Simulation summary

FeMn₃Hf₂ [P6₃/mmc, No. 194]; r²SCAN; ρ_calc 10.43 g/cc; cohesive energy E_c 4.65 eV per atom; total density of states (TDOS) at E_F 0.688 per eV per atom
Cu₄LiAs₂ [R-3m, No. 166]; r²SCAN; ρ_calc 6.60 g/cc; cohesive energy E_c 3.45 eV per atom; total density of states (TDOS) at E_F 0.28 per eV per atom
CaO₂ [I4/mmm, No. 139]; r²SCAN; ρ_calc 3.33 g/cc; E_hull (compound itself excluded from the hull) 76 meV atom⁻¹; cohesive energy E_c 4.67 eV per atom; vs measured: density = 3.23 g/cm³
TaCaBO₅ [C2/c, No. 15]; r²SCAN; ρ_calc 5.86 g/cc; E_hull (compound itself excluded from the hull) 89 meV atom⁻¹; cohesive energy E_c 6.85 eV per atom
AlMnNb [P-62m, No. 189]; r²SCAN; ρ_calc 6.09 g/cc; cohesive energy E_c 4.64 eV per atom; total density of states (TDOS) at E_F 0.448 per eV per atom
SrPd3Si2 [Imma]; r²SCAN; ρ_calc 7.32 g/cc; cohesive energy E_c 4.69 eV per atom; total density of states (TDOS) at E_F 0.48 per eV per atom
Ba₂NaO₂Br [Imm2, No. 44]; r2SCAN+rVV10; ρ_calc 4.61 g/cc; cohesive energy E_c 4.54 eV per atom
BaSiO₃ [R-3m, No. 166]; GGA-PBE; ρ_calc 5.84 g/cc; E_hull (compound itself excluded from the hull) 287 meV atom⁻¹; cohesive energy E_c 5.87 eV per atom; vs measured: BaSiO3 (orthorhombic, P212121): density = 4.399 g/cm³ (298 K)
Ga₃VZr₂ [P6₃/mmc, No. 194]; r²SCAN; ρ_calc 7.09 g/cc; E_hull (compound itself excluded from the hull) 40 meV atom⁻¹; cohesive energy E_c 4.65 eV per atom; total density of states (TDOS) at E_F 0.17 per eV per atom
CaMgNi4 [F-43m]; r²SCAN; ρ_calc 5.93 g/cc; E_hull (compound itself excluded from the hull) 5 meV atom⁻¹; cohesive energy E_c 3.87 eV per atom; total density of states (TDOS) at E_F 0.71 per eV per atom
Cu₂ZrP₂ [P-3m1, No. 164]; r²SCAN; ρ_calc 6.04 g/cc; E_hull (compound itself excluded from the hull) -93 meV atom⁻¹; cohesive energy E_c 4.83 eV per atom; total density of states (TDOS) at E_F 0.11 per eV per atom
HfZnN₂ [P3m1, No. 156]; GGA-PBEsol; ρ_calc 9.50 g/cc
TiCu₂BaS₄ [P2, No. 3]; r2SCAN+rVV10; ρ_calc 3.90 g/cc; E_hull (compound itself excluded from the hull) 15 meV atom⁻¹; cohesive energy E_c 4.82 eV per atom
NbAgRb₂Se₄ [Fddd, No. 70]; r2SCAN+rVV10; ρ_calc 4.52 g/cc; E_hull (compound itself excluded from the hull) -26 meV atom⁻¹; cohesive energy E_c 3.88 eV per atom
NaMgSb [P4/nmm]; GGA-PBE; ρ_calc 3.36 g/cc; E_hull (compound itself excluded from the hull) -112 meV atom⁻¹; cohesive energy E_c 2.28 eV per atom
Li₂RbI₃ [P-4m2, No. 115]; r2SCAN+rVV10; ρ_calc 3.78 g/cc; E_hull (compound itself excluded from the hull) 10 meV atom⁻¹; cohesive energy E_c 2.88 eV per atom
FeK₂O₃ [C2/c, No. 15]; r2SCAN+U; ρ_calc 3.30 g/cc; E_hull (compound itself excluded from the hull) 13 meV atom⁻¹
SnRb₂F₆ [Fm-3m, No. 225]; r2SCAN+U; ρ_calc 4.03 g/cc; E_hull (compound itself excluded from the hull) 34 meV atom⁻¹
Pd₈Co₂Si [P4/mmm, No. 123]; r²SCAN; ρ_calc 10.32 g/cc; cohesive energy E_c 4.44 eV per atom; total density of states (TDOS) at E_F 0.75 per eV per atom
TcMnO₄ [P2₁/c, No. 14]; r²SCAN; ρ_calc 5.94 g/cc; E_hull (compound itself excluded from the hull) 5 meV atom⁻¹; cohesive energy E_c 5.31 eV per atom
NbFeCa₂O₆ [R3, No. 146]; r2SCAN+U; ρ_calc 4.53 g/cc; E_hull (compound itself excluded from the hull) 20 meV atom⁻¹
MnSrSb₂ [Pnma, No. 62]; r²SCAN; ρ_calc 5.61 g/cc; E_hull (compound itself excluded from the hull) -39 meV atom⁻¹; cohesive energy E_c 3.30 eV per atom; total density of states (TDOS) at E_F 0.01 per eV per atom
CoLaKO₄ [P4/nmm, No. 129]; r2SCAN+U; ρ_calc 5.16 g/cc; E_hull (compound itself excluded from the hull) 65 meV atom⁻¹; total density of states (TDOS) at E_F 0.11 per eV per atom
Gd4Te7 [P-4m2]; r2SCAN+rVV10; ρ_calc 7.51 g/cc; E_hull (compound itself excluded from the hull) 22 meV atom⁻¹; cohesive energy E_c 4.64 eV per atom; total density of states (TDOS) at E_F 0.11 per eV per atom
TaCs₂Br₆ [Fm-3m, No. 225]; r2SCAN+rVV10; ρ_calc 5.05 g/cc; E_hull (compound itself excluded from the hull) -33 meV atom⁻¹; cohesive energy E_c 3.66 eV per atom
CuSrF₅ [C2/c, No. 15]; r²SCAN; ρ_calc 3.82 g/cc; E_hull (compound itself excluded from the hull) 12 meV atom⁻¹; cohesive energy E_c 4.20 eV per atom
TiNb2MoN4 [R-3m]; GGA-PBE; ρ_calc 7.73 g/cc; E_hull (compound itself excluded from the hull) 32 meV atom⁻¹; cohesive energy E_c 6.90 eV per atom; total density of states (TDOS) at E_F 0.44 per eV per atom
Ag₄Mg₃Gd [Im-3m, No. 229]; r²SCAN; ρ_calc 6.79 g/cc; E_hull (compound itself excluded from the hull) 124 meV atom⁻¹; cohesive energy E_c 2.69 eV per atom; total density of states (TDOS) at E_F 0.51 per eV per atom
AlCsI₄ [I4₁/a, No. 88]; GGA-PBE; ρ_calc 3.44 g/cc; E_hull (compound itself excluded from the hull) 28 meV atom⁻¹; cohesive energy E_c 2.59 eV per atom
Co₄ZnS₅ [R3m, No. 160]; r2SCAN+rVV10; ρ_calc 4.24 g/cc; E_hull (compound itself excluded from the hull) 28 meV atom⁻¹; cohesive energy E_c 4.27 eV per atom
TcRePb₂O₆ [Fm-3m, No. 225]; r²SCAN; ρ_calc 10.37 g/cc; E_hull (compound itself excluded from the hull) 63 meV atom⁻¹; cohesive energy E_c 5.08 eV per atom
MoRb₂TeF₅ [P1, No. 1]; r2SCAN+U; ρ_calc 3.89 g/cc; E_hull (compound itself excluded from the hull) 81 meV atom⁻¹